Simulation summary

- intermetallic MgGa2Al2 in No. 139: AM05 (remark: doubtful: it includes the strain energy of another functional's geometry) heat of formation 0.0 eV atom⁻¹
- Nb2Se3Te in No. 187: r2SCAN+D3(BJ) heat of formation -0.8 eV atom⁻¹
- AlGa3As2Sb2 in C2: HSE06 heat of formation -0.4 eV atom⁻¹
- Ga4P3Bi in No. 160: PET-OMAD-S (machine-learned potential) heat of formation -0.2 eV atom⁻¹